First-principles data

1. Sr2AgZn4Ga3 in #21: GGA-PBEsol a-axis lattice constant 6.176 Å, lattice parameter b 6.179 Å, unit-cell edge length c 10.48 Å
2. Mg2SnSiAs4 in I-4, In substituting for Mg (site 2 of 2), 1 in 10: r²SCAN a-axis lattice constant 5.982 Å, unit-cell edge length c 11.49 Å, mean dopant-site bond length (CN = 4) 2.684 Å, relative change in volume per atom 0.908 %
3. IrSn in P-3m1, Mo substituting for Sn, 1 in 18: r²SCAN a-axis lattice constant 3.984 Å, unit-cell edge length c 5.617 Å, mean dopant-site bond length (CN = 6) 2.526 Å, relative change in volume per atom -0.558 %
4. CdSnGeO4 in #26: GGA-PBEsol a-axis lattice constant 3.182 Å, lattice parameter b 9.571 Å, unit-cell edge length c 6.011 Å
5. Ta5S8 in C2/m: r²SCAN+D3(BJ) a-axis lattice constant 25.41 Å, lattice parameter b 3.253 Å, unit-cell edge length c 5.745 Å, mass per unit volume 8.305 g/cm³, average nearest-neighbour interatomic distance 2.448 Å, conventional-cell β 102.1 deg
6. Hf2NbAl in #63: r²SCAN a-axis lattice constant 6.356 Å, lattice parameter b 9.934 Å, unit-cell edge length c 4.889 Å, mass per unit volume 10.26 g/cm³, average nearest-neighbour interatomic distance 2.887 Å, minimum atomic pair distance r_min 2.877 Å
7. CoPd in R-3m: GGA-PBEsol a-axis lattice constant 2.637 Å, unit-cell edge length c 25.34 Å, mass per unit volume 10.80 g/cm³, average nearest-neighbour interatomic distance 2.505 Å, minimum atomic pair distance r_min 2.401 Å
8. ordered YAs0.25Sb0.75 in #65, substitutional Si on the As site (Si_{As}), 1 in 4: r²SCAN a-axis lattice constant 8.672 Å, lattice parameter b 12.24 Å, unit-cell edge length c 4.316 Å, mean dopant-site bond length (CN = 6) 2.964 Å, relative change in volume per atom 0.115 %